Calculated properties

## Hf2 Nb1 S8 Ta1 (space group P3m1)
rVV10 results
remark: without LO-TO splitting
highest optical phonon frequency at Γ: 357 cm⁻¹